compound & space group & functional & remark & mixing enthalpy with respect to P63/mmc LaZnSi and P63/mmc LaZnGe [meV atom⁻¹] \\
\hline
La$_2$Zn$_2$SiGe & C2/m & rev-vdW-DF2 & doubtful: it includes the strain energy of another functional's geometry & -0.556 \\